clean Ru(0001) surface versus an a-InGaZnO4 surface with 6.9 OH groups per nm², initial uptake of bis(ethylcyclopentadienyl)ruthenium with no inhibitor, 10 Pa precursor partial pressure by transition-state theory on r²SCAN+rVV10 (no better than guessing on published processes) (remark: this method missed its lab check on sticking probabilities; first steps on ideal surfaces, not a film's selectivity; one patch of a glass that a learned potential made; the limits are for a further step that takes 1 s or no time; the slab has a lower form; this approach missed its lab check on selectivity; uptake on Ru(0001) may be too high) → lower bound on log10 of the ratio of uptake rates, Ru(0001) to InGaZnO4, at 150 °C 0.0, upper limit of the log10 uptake-rate ratio Ru(0001)/InGaZnO4 at 150 °C 18.8